Computed values

Within r2SCAN+rVV10, the band of the rock of CH3 bonded to Si (mixed with the antisymmetric Si-C stretch of CH3 bonded to Si; the 3rd highest in wavenumber of 3 such; 2 modes per cell) at the reacting site after the step SiMe3(NMe2) → SiMe3* + NMe2* on clean Au(111) (supercell cross-section 1.2 nm²) (remark: not checked against measurements; the real surface's full reconstruction is left out; the product may have lower forms) is found to have an infrared intensity (per cell, field normal to the surface) of 0.0 km/mol.

A recoiling Sb atom in Sb2Te3 (tetradymite structure, bonded to 6 Te, 140-atom cell at 0 K, at r2SCAN+rVV10's lattice, kicked about 3° off the line of one of its bonds, towards that neighbour, 3° from pointing at a bonded neighbour, 54° from the c axis, on a line that passes 0.1 Å from the Te atom 3.0 Å ahead, one trajectory after a recoil of 14.3 eV) was studied in r2SCAN molecular dynamics, where its potential energy over the perfect crystal's (at 862.8 fs) equals 6.37 eV and its potential energy over the perfect crystal's (at 1290.3 fs) equals 5.12 eV.

A pair made of O at an interstitial site and a single vacancy in diamond-cubic germanium (spin magnetic moments of 1 and 0 μB in charge states -1 and -2, respectively) was studied in HISS (remark: such values missed their lab check), where its emission width at 0 K (electron capture at charge -1) equals 0.10 eV and its emission width at 0 K (hole capture at charge -2) equals 0.11 eV.

Within r2SCAN+rVV10, the reaction Sn-O + CH3OH → Sn-OCH3 + H-O of one molecule with one Sn-O bond in non-crystalline SnO$_{2}$ (no molecule present yet, one scissile bond of 1.92 Å chosen for a low-energy TS, Sn to be attacked linked to 6 O, leaving-group O linked to 2 Sn at 140° to that bond) (remark: a learned potential made the glass) is found to have a Bader charge of the attacked Sn of 2.54 e and a Bader charge of the leaving O of -1.24 e.

An O atom (bonded to 2 Ga and 1 Zn; 2.85 Å from the defect) at an O vacancy holding one H (charge +1; as H on metal; the missing O was bonded to 3 Ga; nearest metals Ga at 1.8 Å, Ga at 1.9 Å, Ga at 2.8 Å, Ga at 3.5 Å and Ga at 3.7 Å) in amorphous ternary oxide containing gallium and zinc in a mole ratio of 2 to 1 was studied in DFT-r2SCAN (remark: such values missed their lab check; a learned potential made the glass; includes a lasting rearrangement of the glass), where its quadrupole coupling C_Q of ¹⁷O equals 5.92 MHz and its field-gradient asymmetry η equals 0.57.

monoclinic (P21/c) HfO2 with Ba on 6.25% of the cation sites and compensating vacancies on 3.12% of the O sites (clamped to the polar phase's (001) plane at -2% biaxial strain, in its own lowest orientation, one quasi-random Hf30Ba2O62 cell) was studied in DFT-r2SCAN (remark: not checked against measurements; the monoclinic phase is strongly distorted), where its shortest edge of the pseudocubic cell equals 4.929 Å, its middle edge of the pseudocubic cell equals 5.189 Å and its longest edge of the pseudocubic cell equals 5.491 Å.

zinc- and titanium-codoped wurtzite AlN, with 16.7% and 16.7% of cation sites occupied, respectively (0% biaxially strained (0001) film, disorder represented by a single Al$_{32}$Zn$_{8}$Ti$_{8}$N$_{48}$ SQS, concerted polarization flip through the flat-layered hexagonal structure) was studied in DFT (LDA) (remark: the same calculation in r2SCAN+rVV10 missed its lab check; real films switch at far lower fields), where its intrinsic coercive field from the path's steepest slope (forward) equals 26.4 MV/cm and its intrinsic coercive field from the path's steepest slope (backward) equals 25.7 MV/cm.

Within LAK ΔSCF on r2SCAN geometries, an O atom (of a hydroxyl; neighbours Ga at 1.88 Å (which has 4 O), In at 2.21 Å (6 O); H at 1.000 Å; 1.0 Å from the defect) at interstitial H (charge +1; as a hydroxyl; nearest metals Ga at 2.3 Å, In at 2.6 Å, Ga at 2.8 Å, Ga at 2.8 Å and Ga at 2.9 Å) in amorphous In-Ga-Zn-O (In:Ga:Zn = 1:2:1) (remark: a learned potential made the glass; without the cell's charged background, about 0.2 eV higher per unit of positive charge) is found to have a core-level O 1s binding-energy shift (relative to its element's mean in the defect-free film) of 1.69 eV.